DFT results

We ran r²SCAN+D4 on a (100) slab of BiLiO2 (C2/c) and found that its ionization energy is 5.25 eV.